According to r2SCAN, Co7Ag3 (Amm2) has a mean density of states in a window of roughly ±0.4 eV centred on EF of 0.736 states/eV per atom, a spin polarization P close to the Fermi level of -66.40 % and a maximum local spin moment of 2.005 Bohr magnetons.